Q: What does r2SCAN give for the beryllium–carbon complex (Be_B–C_As) in zinc blende boron arsenide?
A: The energy of the lowest-lying structure found with net charge -2 and pair distance 3.97 Å, referenced to the closest pair is 0.32 eV.

Task: estimate the r2SCAN result for the magnesium–nitrogen complex (Mg_Al–N_O) in rhombohedral perovskite lanthanum aluminate.
Answer: energy of the lowest-lying structure found with net charge -2 and pair distance 4.14 Å, referenced to the closest pair -0.35 eV, energy of the lowest-lying structure found with net charge -2 and pair distance 4.34 Å, referenced to the closest pair -0.33 eV and energy of the lowest-lying structure found with net charge -2 and pair distance 4.35 Å, referenced to the closest pair -0.33 eV